First-principles data

Q: What does PBEsol give for HfSnO4 [P21212]?
A: The mass density is 8.355 g/cc, the average nearest-neighbor distance is 2.030 Å, the unit cell dimension a is 4.867 Å, the unit-cell edge length b is 5.178 Å, the c-axis lattice parameter is 5.697 Å and the mean separation ⟨d⟩ between tin and its 7 closest neighbors is 2.247 Å.

Q: What does PBE give for AlB5P5N [P31m]?
A: The mass density is 2.920 g/cc, the average nearest-neighbor distance is 1.840 Å, the unit cell dimension a is 5.542 Å, the c-axis lattice parameter is 5.343 Å, the mean nearest-neighbour distance of Al is 1.902 Å and the mean nearest-neighbour distance of B is 1.757 Å.

Q: What does PBEsol give for In4N3Br3 [Cm]?
A: The mass density is 5.543 g/cc, the average nearest-neighbor distance is 2.262 Å, the unit cell dimension a is 14.66 Å, the unit-cell edge length b is 3.795 Å, the c-axis lattice parameter is 8.257 Å and the angle between the a and c axes of the conventional cell is 104.9 deg.

Q: What does PBEsol give for Na3S2O [P3]?
A: The mass density is 2.166 g/cc, the average nearest-neighbor distance is 2.079 Å, the unit cell dimension a is 7.273 Å, the c-axis lattice parameter is 4.990 Å, the mean nearest-neighbour distance of O is 1.699 Å and the mean nearest-neighbour distance of S is 1.913 Å.

Q: What does PBE give for Pb8SnSiGe2 [I4/mmm]?
A: The mass density is 8.407 g/cc, the average nearest-neighbor distance is 3.101 Å, the unit cell dimension a is 7.357 Å, the c-axis lattice parameter is 14.23 Å, the mean separation ⟨d⟩ between silicon and its 8 closest neighbors is 3.075 Å and the mean separation ⟨d⟩ between tin and its 8 closest neighbors is 3.237 Å.

Task: estimate the PBE result for Cu6BrCl5 [P31m].
Answer: mass density 4.304 g/cc, average nearest-neighbor distance 2.348 Å, unit cell dimension a 6.680 Å, c-axis lattice parameter 6.374 Å, mean separation ⟨d⟩ between chlorine and its 4 closest neighbors 2.352 Å and mean separation ⟨d⟩ between bromine and its 4 closest neighbors 2.474 Å

Task: estimate the PBEsol result for LaY5Nb2O14 [C2/m].
Answer: mass density 5.734 g/cc, average nearest-neighbor distance 2.083 Å, unit cell dimension a 7.308 Å, unit-cell edge length b 10.52 Å, c-axis lattice parameter 7.485 Å and angle between the a and c axes of the conventional cell 90.06 deg

Task: estimate the PBEsol result for NaLiAg6I8 [F-43m].
Answer: mass density 5.063 g/cc, average nearest-neighbor distance 2.816 Å, unit cell dimension a 13.05 Å, mean separation ⟨d⟩ between lithium and its 4 closest neighbors 2.808 Å and mean separation ⟨d⟩ between sodium and its 4 closest neighbors 2.968 Å

Task: estimate the PBE result for Na4RuIrO6 [C2].
Answer: mass density 5.741 g/cc, average nearest-neighbor distance 2.126 Å, unit cell dimension a 5.490 Å, unit-cell edge length b 9.503 Å, c-axis lattice parameter 5.653 Å and angle between the a and c axes of the conventional cell 109.3 deg

Q: What does PBEsol give for ordered Ge1.5Sn1.5N4 [Pm]?
A: The mass density is 5.667 g/cc, the average nearest-neighbor distance is 1.893 Å, the unit cell dimension a is 8.392 Å, the unit-cell edge length b is 3.247 Å, the c-axis lattice parameter is 8.428 Å and the angle between the a and c axes of the conventional cell is 118.9 deg.

Q: What does PBE give for Al3GaSb2Bi2 [C2]?
A: The mass density is 5.313 g/cc, the average nearest-neighbor distance is 2.724 Å, the unit cell dimension a is 14.15 Å, the unit-cell edge length b is 6.334 Å, the c-axis lattice parameter is 6.334 Å and the angle between the a and c axes of the conventional cell is 116.6 deg.

Task: estimate the PBE result for Na4Ag2SbAs [Amm2].
Answer: mass density 4.158 g/cc, average nearest-neighbor distance 2.866 Å, unit cell dimension a 5.769 Å, unit-cell edge length b 9.125 Å, c-axis lattice parameter 7.653 Å and mean separation ⟨d⟩ between antimony and its 2 closest neighbors 2.722 Å

Q: What does PBEsol give for BaSi2 [I41/amd]?
A: The mass density is 4.324 g/cc, the average nearest-neighbor distance is 2.657 Å, the unit cell dimension a is 4.597 Å, the c-axis lattice parameter is 14.07 Å and the mean separation ⟨d⟩ between silicon and its 3 closest neighbors is 2.502 Å.
Measurements on BaSi2 (orthorhombic BaSi2 type, Pnma) find a density of 3.68 g/cm³.

Task: estimate the PBE result for InGa2AlSb3As [Cm].
Answer: mass density 4.989 g/cc, average nearest-neighbor distance 2.627 Å, unit cell dimension a 14.61 Å, unit-cell edge length b 4.392 Å, c-axis lattice parameter 7.602 Å and angle between the a and c axes of the conventional cell 100.0 deg

Task: estimate the r²SCAN result for Au4PbGe [I-4m2].
Answer: mass density 14.32 g/cc, mean separation ⟨d⟩ between lead and its 16 closest neighbors 3.317 Å and mean separation ⟨d⟩ between germanium and its 16 closest neighbors 3.316 Å

Q: What does PBEsol give for InGaAl10N6P6 [P1]?
A: The mass density is 3.300 g/cc, the average nearest-neighbor distance is 2.067 Å, the unit cell dimension a is 6.637 Å, the unit-cell edge length b is 6.966 Å, the c-axis lattice parameter is 9.206 Å and the mean separation ⟨d⟩ between gallium and its 4 closest neighbors is 2.161 Å.

Q: What does PBE give for SrCaHf2O4F4 [Pm]?
A: The mass density is 6.634 g/cc, the average nearest-neighbor distance is 2.170 Å, the unit cell dimension a is 6.496 Å, the unit-cell edge length b is 3.744 Å, the c-axis lattice parameter is 6.789 Å and the angle between the a and c axes of the conventional cell is 108.7 deg.

Task: estimate the PBEsol result for MgCdGa4O8 [F-43m].
Answer: mass density 5.856 g/cc, average nearest-neighbor distance 2.009 Å, unit cell dimension a 8.511 Å, mean separation ⟨d⟩ between magnesium and its 4 closest neighbors 2.017 Å and mean separation ⟨d⟩ between cadmium and its 4 closest neighbors 2.104 Å

Task: estimate the PBEsol result for GaLu2InO6 [R3].
Answer: mass density 8.646 g/cc, average nearest-neighbor distance 2.059 Å, unit cell dimension a 5.423 Å, c-axis lattice parameter 14.26 Å, mean separation ⟨d⟩ between indium and its 6 closest neighbors 2.196 Å and mean separation ⟨d⟩ between lutetium and its 6 closest neighbors 2.207 Å

Task: estimate the PBE result for ordered Na0.5Li0.5Se [P3m1].
Answer: mass density 3.405 g/cc, average nearest-neighbor distance 2.678 Å, unit cell dimension a 4.472 Å, c-axis lattice parameter 10.58 Å and mean nearest-neighbour distance of Se 2.473 Å

Q: What does PBE give for Zr2TiSi3O12 [P2]?
A: The mass density is 2.836 g/cc, the average nearest-neighbor distance is 1.706 Å, the unit cell dimension a is 5.648 Å, the unit-cell edge length b is 5.776 Å, the c-axis lattice parameter is 9.194 Å and the angle between the a and c axes of the conventional cell is 98.56 deg.

Task: estimate the PBE result for Ag3CuI4 [P-43m].
Answer: mass density 5.441 g/cc, average nearest-neighbor distance 2.730 Å, unit cell dimension a 6.488 Å and mean separation ⟨d⟩ between silver and its 4 closest neighbors 2.867 Å

Task: estimate the PBEsol result for NaLiNb2O6 [R3].
Answer: mass density 4.559 g/cc, average nearest-neighbor distance 1.957 Å, unit cell dimension a 5.337 Å, c-axis lattice parameter 13.81 Å and mean separation ⟨d⟩ between niobium and its 6 closest neighbors 1.998 Å

Q: What does r²SCAN give for ordered K0.5Na2.5Sb [P3m1]?
A: The mass density is 2.638 g/cc, the average nearest-neighbor distance is 3.162 Å, the unit cell dimension a is 5.394 Å, the c-axis lattice parameter is 9.933 Å, the mean separation ⟨d⟩ between sodium and its 9 closest neighbors is 3.419 Å and the mean separation ⟨d⟩ between potassium and its 9 closest neighbors is 3.556 Å.